When an O atom (bonded to 2 In, 1 Ga and 1 Zn; 3.60 Å from the defect) at an O vacancy holding one H (charge -1; as H on metal; the missing O was bonded to 1 In, 1 Ga and 1 Zn; nearest metals In at 1.8 Å, Zn at 1.9 Å, Ga at 2.1 Å, In at 2.7 Å and In at 3.5 Å) in amorphous InGaZnO4 is calculated with LAK on r2SCAN geometries (remark: such values missed their lab check; a learned potential made the glass; it may ionize in a larger cell; metals trap two of the electrons, and in HSE06 such forms are almost never as stable as charge +1), the quadrupole coupling C_Q of ¹⁷O is 1.89 MHz.